Calculations on an In atom (bonded to 5 O; 3.81 Å from the defect) at interstitial H (charge -1; as H on metal; nearest metals Zn at 1.6 Å, In at 1.9 Å, In at 3.1 Å, In at 3.3 Å and Zn at 3.5 Å) in amorphous In-Ga-Zn oxide (In:Ga:Zn = 2:1:3) with r2SCAN (remark: such values missed their lab check, which had only other elements; a learned potential made the glass; usually not the lowest form at this charge) yield a ¹¹⁵In nuclear quadrupole coupling constant (C_Q) of 207 MHz and a quadrupolar asymmetry of 0.46.
With LAK on r2SCAN geometries, we obtain for an In atom (bonded to 7 O at 2.07 to 2.50 Å) in amorphous InGaZnO_x (In/Ga/Zn molar ratio 1/4/1) (melt-quench model no. 5, without defects) (remark: such values missed their lab check, which had only other elements; a learned potential made the glass) a ¹¹⁵In nuclear quadrupole coupling constant (C_Q) of 182 MHz.
With r2SCAN, we obtain for an In atom (bonded to 6 O; to 5 O without the defect; 3.92 Å from the defect) at an O vacancy holding one H (charge +1; as H on metal; the missing O was bonded to 4 In; nearest metals In at 2.1 Å, In at 2.2 Å, In at 2.3 Å, In at 2.8 Å and In at 3.8 Å) in amorphous InGaZnO_x (In/Ga/Zn molar ratio 4/1/1) (remark: such values missed their lab check, which had only other elements; a learned potential made the glass) a ¹¹⁵In nuclear quadrupole coupling constant (C_Q) of 214 MHz and a quadrupolar asymmetry of 0.89.
With LAK on r2SCAN geometries, we obtain for an In atom (bonded to 5 O at 2.06 to 2.17 Å) in amorphous InGaZnO_x (In/Ga/Zn molar ratio 3/1/1) (melt-quench model no. 5, without defects) (remark: such values missed their lab check, which had only other elements; a learned potential made the glass; the sign means little, as η is near 1) a ¹¹⁵In nuclear quadrupole coupling constant (C_Q) of -178 MHz.
With LAK on r2SCAN geometries, we obtain for an In atom (bonded to 6 O at 2.11 to 2.46 Å) in indium gallium oxide (amorphous, 2 In per 1 Ga) (melt-quench model no. 4, without defects) (remark: such values missed their lab check, which had only other elements; a learned potential made the glass) a ¹¹⁵In nuclear quadrupole coupling constant (C_Q) of 257 MHz.
Calculations on an In atom (with a share of the trapped electrons; neighbours O at 2.13, 2.20, 2.29 and 2.32 Å; nearest metal Ga at 2.86 Å; 1.69 Å from the defect) at an O vacancy (charge 0; the missing O was bonded to 1 In and 2 Ga; nearest metals Ga at 1.4 Å, In at 1.7 Å, Ga at 2.6 Å, Ga at 3.5 Å and Ga at 3.5 Å) in indium gallium oxide (amorphous, 1 In per 5 Ga) with LAK on r2SCAN geometries (remark: such values missed their lab check, which had only other elements; a learned potential made the glass; includes a lasting rearrangement of the glass) yield a ¹¹⁵In nuclear quadrupole coupling constant (C_Q) of 376 MHz and a quadrupolar asymmetry of 0.20.
Calculations on an In atom (bonded to 6 O; 3.72 Å from the defect) at an O vacancy (charge +2; the missing O was bonded to 3 In; nearest metals In at 2.3 Å, In at 2.5 Å, In at 2.8 Å, In at 3.2 Å and In at 3.2 Å) in amorphous In-Zn oxide (In:Zn = 5:1) with r2SCAN (remark: such values missed their lab check, which had only other elements; a learned potential made the glass) yield a ¹¹⁵In nuclear quadrupole coupling constant (C_Q) of -153 MHz and a quadrupolar asymmetry of 0.64.
Calculations on an In atom (bonded to 5 O at 2.09 to 2.25 Å) in indium zinc oxide (amorphous, 1 In per 3 Zn) (melt-quench model no. 7, without defects) with r2SCAN with semicore states (remark: such values missed their lab check, which had only other elements; a learned potential made the glass) yield a ¹¹⁵In nuclear quadrupole coupling constant (C_Q) of 320 MHz.
Calculations on an In atom (bonded to 6 O; 3.91 Å from the defect) at an O vacancy holding one H (charge -1; as H on metal; the missing O was bonded to 2 In and 1 Ga; nearest metals Ga at 1.9 Å, In at 2.3 Å, In at 2.3 Å, In at 3.3 Å and In at 3.5 Å) in amorphous InGaZnO_x (In/Ga/Zn molar ratio 3/2/1) with LAK on r2SCAN geometries (remark: such values missed their lab check, which had only other elements; a learned potential made the glass; it may ionize in a larger cell; metals trap two of the electrons, and in HSE06 such forms are almost never as stable as charge +1; the sign means little, as η is near 1) yield a ¹¹⁵In nuclear quadrupole coupling constant (C_Q) of -82 MHz.
Calculations on an In atom (with a share of the trapped electrons; neighbours O at 2.08, 2.22, 2.36 and 2.56 Å; nearest metal Zn at 3.11 Å; 2.16 Å from the defect) at interstitial H (charge -1; as a hydroxyl; nearest metals In at 2.2 Å, In at 2.5 Å, Zn at 2.5 Å, In at 2.9 Å and Zn at 3.2 Å) in indium zinc oxide (amorphous, 2 In per 1 Zn) with r2SCAN (remark: such values missed their lab check, which had only other elements; a learned potential made the glass; it may ionize in a larger cell; metals trap two of the electrons, and in HSE06 such forms are almost never as stable as charge +1) yield a ¹¹⁵In nuclear quadrupole coupling constant (C_Q) of -332 MHz and a quadrupolar asymmetry of 0.43.
With r2SCAN, we obtain for an In atom (with a share of the trapped electrons; neighbours O at 2.06, 2.21, 2.22, 2.24 and 2.29 Å; nearest metal In at 3.03 Å; 2.75 Å from the defect) at interstitial H (charge -1; as a hydroxyl; nearest metals Zn at 2.5 Å, In at 2.6 Å, In at 2.8 Å, In at 2.9 Å and In at 3.3 Å) in amorphous InGaZnO_x (In/Ga/Zn molar ratio 10/1/1) (remark: such values missed their lab check, which had only other elements; a learned potential made the glass; it may ionize in a larger cell; metals trap two of the electrons, and in HSE06 such forms are almost never as stable as charge +1) a ¹¹⁵In nuclear quadrupole coupling constant (C_Q) of 178 MHz and a quadrupolar asymmetry of 0.88.
Calculations on an In atom (bonded to 6 O; 3.91 Å from the defect) at an O vacancy holding two H (charge +2; as one H on metal and a hydroxyl; the missing O was bonded to 2 In and 1 Ga; nearest metals Ga at 1.9 Å, In at 2.7 Å, Ga at 3.0 Å, Ga at 3.2 Å and In at 3.4 Å) in indium gallium oxide (amorphous, 1 In per 2 Ga) with r2SCAN (remark: such values missed their lab check, which had only other elements; a learned potential made the glass) yield a ¹¹⁵In nuclear quadrupole coupling constant (C_Q) of -190 MHz and a quadrupolar asymmetry of 0.17.
Calculations on an In atom (bonded to 5 O; 3.37 Å from the defect) at an O vacancy holding two H (charge 0; as two H on metals; the missing O was bonded to 2 In and 2 Ga; nearest metals Ga at 2.2 Å, In at 2.3 Å, In at 2.4 Å, Ga at 2.5 Å and In at 3.4 Å) in amorphous InGaZnO_x (In/Ga/Zn molar ratio 2/3/1) with HSE06 on r2SCAN geometries (remark: such values missed their lab check, which had only other elements; a learned potential made the glass) yield a ¹¹⁵In nuclear quadrupole coupling constant (C_Q) of 249 MHz.
Calculations on an In atom (bonded to 6 O; 3.72 Å from the defect) at an O vacancy holding two H (charge +2; as one H on metal and a hydroxyl; the missing O was bonded to 3 In and 1 Ga; nearest metals In at 2.1 Å, Ga at 2.2 Å, In at 2.2 Å, In at 2.5 Å and In at 3.4 Å) in indium gallium oxide (amorphous, 3 In per 1 Ga) with HSE06 on r2SCAN geometries (remark: such values missed their lab check, which had only other elements; a learned potential made the glass) yield a ¹¹⁵In nuclear quadrupole coupling constant (C_Q) of 175 MHz.
With HSE06 on r2SCAN geometries, we obtain for an In atom (with a share of the trapped electrons; neighbours O at 2.10, 2.14 and 2.22 Å; nearest metal In at 2.98 Å; 3.08 Å from the defect) at interstitial H (charge -1; as a hydroxyl; nearest metals In at 2.6 Å, In at 2.6 Å, In at 2.6 Å, Ga at 2.7 Å and Zn at 2.9 Å) in amorphous In-Ga-Zn oxide (In:Ga:Zn = 5:1:6) (remark: such values missed their lab check, which had only other elements; a learned potential made the glass; it may ionize in a larger cell; metals trap two of the electrons, and in HSE06 such forms are almost never as stable as charge +1; includes a lasting rearrangement of the glass; the sign means little, as η is near 1) a ¹¹⁵In nuclear quadrupole coupling constant (C_Q) of 241 MHz and a quadrupolar asymmetry of 0.87.
Calculations on an In atom (bonded to 5 O; 2.64 Å from the defect) at interstitial H (charge -1; as a hydroxyl; nearest metals In at 2.6 Å, In at 2.7 Å, In at 2.9 Å, In at 3.2 Å and In at 3.2 Å) in amorphous In2O3 (a-In2O3) with r2SCAN (remark: such values missed their lab check, which had only other elements; a learned potential made the glass; metals trap two of the electrons, and in HSE06 such forms are almost never as stable as charge +1; includes a lasting rearrangement of the glass) yield a ¹¹⁵In nuclear quadrupole coupling constant (C_Q) of 364 MHz and a quadrupolar asymmetry of 0.20.